First-principles data

[HSE06] MgNiGeO₄ (Imma): net moment = 0.0 μB per atom
[PBEsol] HfFeGaH (P4/nmm): net moment = 0.5 μB per atom
[r2SCAN] SrNbWO₆ (Pmn2₁) (remark: the magnetic order is undecided): net moment = 0.0 μB per atom
[r²SCAN+rVV10] Sn₂GeAs₄ (P-1): net moment = 0.0 μB per atom
[r2SCAN] Ca₂Fe₂(CO₃)₅ (P1): net moment = 0.0 μB per atom
[r2SCAN] pyrite-type PdAs₂: net moment = 0.0 μB per atom
[r²SCAN+rVV10] WS₂ (P-62c): net moment = 0.0 μB per atom
[r2SCAN] Cu₂Au₄O₃ (Pm) (remark: the magnetic order is undecided): net moment = 0.2 μB per atom
[r²SCAN+rVV10] Ga₂Ge₃Bi₅ (Pm): net moment = 0.0 μB per atom
[r²SCAN+U+rVV10] CrSnSeO4 (P21) (remark: the magnetic order is undecided): net moment = 0.0 μB per atom
[r²SCAN+U] SrCoO2F (P-1): net moment = 0.0 μB per atom
[r2SCAN] MgNiTi₄N₆ (C2/m) (remark: the magnetic order is undecided): net moment = 0.1 μB per atom
[r²SCAN+rVV10] Sb₃Te₇ (C2): net moment = 0.0 μB per atom
[r2SCAN] PbIrO₄ (P1) (remark: the magnetic order is undecided): net moment = 0.2 μB per atom
[r²SCAN+U] Y2Cr2O7 (I41/a): net moment = 0.4 μB per atom
[r²SCAN+U] MgMnFe₄O₈ (R3m): net moment = 0.0 μB per atom
[r²SCANh] CaYAl₂Ta₄O₁₂ (Pmmm): net moment = 0.0 μB per atom
[r2SCAN] BaLa₂Ga₂As₄ (P-1): net moment = 0.0 μB per atom
[r²SCAN+rVV10] Hg₃Cd₂Te₅ (P6₃mc): net moment = 0.0 μB per atom
[r2SCAN] AgHf₂O₃(BO₃) (Pc): net moment = 0.0 μB per atom
[r2SCAN] TiMo₂In (P4/nmm) (remark: the magnetic order is undecided): net moment = 0.0 μB per atom
[r2SCAN] YMgCu₄ (Cmmm): net moment = 0.0 μB per atom
[r2SCAN] HfW2O6 (P42/mnm): net moment = 0.0 μB per atom
[r2SCAN] SiSe2 (Ibam): net moment = 0.0 μB per atom